B1 MgO, Hg dopant on a Mg site, charge -1, spin 1/2, about Oh symmetry, nucleus: Mg with 6 O at 1.93 to 2.13 Å, 4.29 Å from the atom with the most spin, mean of 6 alike by r2SCAN on HSE06 geometries => quadrupole coupling eQVzz/h of ²⁵Mg -11.0 MHz, net spin on the atom (in its Voronoi cell) 0.007 electrons